Computed values

Pd$_2$Se$_3$ [Pmmn] by r2SCAN+rVV10 => formation energy -0.3 eV per atom